K2W3Mo3Se6 [Pm] was studied in r2SCAN+rVV10, where its net magnetic moment μ equals 0.00 μ_B/atom. Within r2SCANh, Bi2 Br3 Cu1 O2 [Imm2, orthorhombic] is found to have a computed minimum direct energy gap of 0.52 eV, a mass per unit volume of 7.26 g cm⁻³ and an energy above the convex hull of competing phases of 57 meV atom⁻¹.